Q: What does DD-RSH-CAM with spin-orbit coupling give for ZnHg₂S₃ (Cmc2₁)?
A: The computed Eg^dir − Eg (DD-RSH-CAM) is 0.00 eV.

Q: What does DD-RSH-CAM with spin-orbit coupling give for ordered Ga₀.₅Al₀.₅Sb (R3m)?
A: The computed Eg^dir − Eg (DD-RSH-CAM) is 0.00 eV.

Task: estimate the DD-RSH-CAM with spin-orbit coupling result for Ag2HfTeO6 (R3).
Answer: computed Eg^dir − Eg (DD-RSH-CAM) 0.05 eV

Q: What does DD-RSH-CAM give for inverse spinel Mg2TiO4 (Imma)?
A: The computed Eg^dir − Eg (DD-RSH-CAM) is 0.06 eV.

Q: What does DD-RSH-CAM with spin-orbit coupling give for In₄Sc₂O₉ (P3̄c1)?
A: The computed Eg^dir − Eg (DD-RSH-CAM) is 0.13 eV.

Task: estimate the DD-RSH-CAM with spin-orbit coupling result for ordered Sc₀.₂₅In₀.₇₅N (Cm).
Answer: computed Eg^dir − Eg (DD-RSH-CAM) 0.00 eV

Q: What does DD-RSH-CAM with spin-orbit coupling give for HfSrNaSbO₆ (F4̄3m)?
A: The computed Eg^dir − Eg (DD-RSH-CAM) is 0.00 eV.

Q: What does DD-RSH-CAM with spin-orbit coupling give for MgCd4S5 (I-4)?
A: The computed Eg^dir − Eg (DD-RSH-CAM) is 0.00 eV.